Computed values

CuAl3P2Se2 in P-4m2; DFT-PBEsol (remark: doubtful); static dielectric constant: 10.3
SrMgPO4F in C2/c, using the CaMgPO4F cell parameters; DFT-PBEsol; static dielectric constant: 11.0
Rb3ScBr6 in R-3; DFT-PBEsol; static dielectric constant: 6.6
NaAuPbSe2 in P2/c; DFT-r2SCAN; static dielectric constant: 17.4
Ti3Pt3Sn2Si in P3m1; DFT-PBEsol (remark: doubtful); static dielectric constant: 25.0
AcBr2I in Cmcm, +2% uniaxial strain along [010]; DFT-r2SCAN; static dielectric constant: 9.8
CaO3 in Aea2; DFT (LDA); static dielectric constant: 10.0
ZnHfF6 in R-3, using the ZnTiF6 cell parameters; DFT-r2SCAN; static dielectric constant: 7.8
Hf3Ge3N8 in R-3m, -1.5% biaxial strain in the (11-20) plane; DFT-PBEsol; static dielectric constant: 25.1
HfO2 in Pbca; DFT-r2SCAN; static dielectric constant: 17.8; vs observed: HfO2 (phase not stated): static permittivity = 25 (298 K)
SrCaNI in P-3m1, ε_biax = -1.5% in the (0001) plane; DFT-r2SCAN; static dielectric constant: 13.5
KTaF6 in Fm-3m, using the TlTaF6 cell parameters; DFT-PBEsol; static dielectric constant: 4.2